polar orthorhombic zirconium(IV) oxide, (100)-oriented surface, 10.5 Å thick | GGA-PBEsol | ionization energy 7.33 eV
BiSbSe3 in R3m, nanosheet, 1-layer slab | GGA-PBE | ionization energy 5.61 eV